Calculated properties

Task: estimate the binary-encounter-Bethe (BEB) theory on G0W0 levels//ωB97X-D3(BJ) result for gaseous ZrCl2(OiPr) (name: dichloro(isopropoxo)zirconium) (remark: not checked against measurements).
Answer: peak total electron-impact ionization cross section 21.9 Å² and electron energy at the peak of the ionization cross section 72 eV

Q: What does binary-encounter-Bethe (BEB) theory on G0W0 levels//ωB97X-D3(BJ) give for gaseous InMe2(OtBu) (name: (tert-butoxo)dimethylindium) (remark: this method missed its lab check)?
A: The peak total electron-impact ionization cross section is 24.9 Å².

Task: estimate the binary-encounter-Bethe (BEB) theory on G0W0 levels//ωB97X-D3(BJ) result for gaseous LiI (name: lithium iodide) (remark: this method missed its lab check).
Answer: peak total electron-impact ionization cross section 9.44 Å²

Task: estimate the binary-encounter-Bethe (BEB) theory on G0W0 levels//ωB97X-D3(BJ) result for gaseous Rh(O2CH) (name: (formato)rhodium) (remark: not checked against measurements).
Answer: peak total electron-impact ionization cross section 12.4 Å² and electron energy at the peak of the ionization cross section 83 eV

Task: estimate the binary-encounter-Bethe (BEB) theory on G0W0 levels//ωB97X-D3(BJ) result for gaseous GaEtCl2 (name: dichloro(ethyl)gallium) (remark: this method missed its lab check).
Answer: peak total electron-impact ionization cross section 15.3 Å²

Task: estimate the binary-encounter-Bethe (BEB) theory on G0W0 levels//ωB97X-D3(BJ) result for gaseous Mg(EtCp)(OH) (name: (ethylcyclopentadienyl)(hydroxo)magnesium) (remark: this method missed its lab check).
Answer: peak total electron-impact ionization cross section 22.3 Å²

Task: estimate the binary-encounter-Bethe (BEB) theory on Hartree-Fock orbitals with an ωB97M-V threshold result for gaseous SiBr2I (name: dibromoiodosilyl radical) (remark: this method missed its lab check).
Answer: peak total electron-impact ionization cross section 15.7 Å²

Q: What does binary-encounter-Bethe (BEB) theory on Hartree-Fock orbitals with an ωB97M-V threshold give for gaseous AlMe2(NMe3) (name: dimethyl(trimethylamine)aluminium) (remark: this method missed its lab check)?
A: The peak total electron-impact ionization cross section is 20.2 Å².

Q: What does binary-encounter-Bethe (BEB) theory on G0W0 levels//ωB97X-D3(BJ) give for gaseous SeO2(OH) (name: hydroxodioxoselenium) (remark: this method missed its lab check)?
A: The peak total electron-impact ionization cross section is 8.26 Å².

Q: What does binary-encounter-Bethe (BEB) theory on G0W0 levels//ωB97X-D3(BJ) give for gaseous GaMe2(NHMe) (name: dimethyl(methylamido)gallium) (remark: this method missed its lab check)?
A: The peak total electron-impact ionization cross section is 15.6 Å².

Task: estimate the binary-encounter-Bethe (BEB) theory on G0W0 levels//ωB97X-D3(BJ) result for gaseous ZrH2F (name: fluorodihydridozirconium) (remark: not checked against measurements).
Answer: peak total electron-impact ionization cross section 7.26 Å² and electron energy at the peak of the ionization cross section 72 eV

Q: What does binary-encounter-Bethe (BEB) theory on Hartree-Fock orbitals with an ωB97M-V threshold give for gaseous GaCl3(OH2) (name: aquatrichlorogallium) (remark: this method missed its lab check)?
A: The peak total electron-impact ionization cross section is 13.7 Å².

Task: estimate the binary-encounter-Bethe (BEB) theory on G0W0 levels//ωB97X-D3(BJ) result for gaseous GaMe2(NMe2) (name: (dimethylamido)dimethylgallium) (remark: this method missed its lab check).
Answer: peak total electron-impact ionization cross section 18.5 Å²

Task: estimate the binary-encounter-Bethe (BEB) theory on Hartree-Fock orbitals with an ωB97M-V threshold result for gaseous BMe2(Me-amd) (name: (N,N'-dimethylacetamidinato)dimethylborane) (remark: this method missed its lab check).
Answer: peak total electron-impact ionization cross section 21.8 Å²

Q: What does binary-encounter-Bethe (BEB) theory on Hartree-Fock orbitals with an ωB97M-V threshold give for gaseous Sn(OH)2 (name: dihydroxotin) (remark: this method missed its lab check)?
A: The peak total electron-impact ionization cross section is 7.18 Å².

Task: estimate the binary-encounter-Bethe (BEB) theory on Hartree-Fock orbitals with an ωB97M-V threshold result for gaseous GaBr3(CO) (name: tribromo(carbonyl)gallium) (remark: this method missed its lab check).
Answer: peak total electron-impact ionization cross section 16.2 Å²